DFT results

## cubic BaNbO3, r2SCAN structure
PBEsol results
Fermi velocity averaged over the Fermi surface: 6.87 ×10⁵ m/s

## cubic LuNi4Sn (space group F-43m, cubic), r2SCAN structure
LAK results
Fermi velocity averaged over the Fermi surface: 2.96 ×10⁵ m/s

## paolovite (Pd2Sn), r2SCAN structure, axes b < a < c
r2SCAN results
Fermi velocity averaged over the Fermi surface: 7.11 ×10⁵ m/s

## tetragonal ZrGeTe (space group P4/nmm, tetragonal), r2SCAN structure
r2SCAN+SOC results
Fermi velocity averaged over the Fermi surface: 7.35 ×10⁵ m/s